Calculated properties

At the r2SCAN level, an O atom (bonded to 1 In and 2 Ga; 3.58 Å from the defect) at an O vacancy (charge 0; the missing O was bonded to 2 Ga and 1 Zn; nearest metals Ga at 1.7 Å, Ga at 1.8 Å, Zn at 1.9 Å, Zn at 2.9 Å and Zn at 3.6 Å) in amorphous InGaZnO4 of low density (5.24 g/cm³) (remark: such values missed their lab check; a learned potential made the glass) shows a ¹⁷O quadrupolar coupling constant C_Q of 6.27 MHz and an electric field gradient asymmetry parameter of 0.07.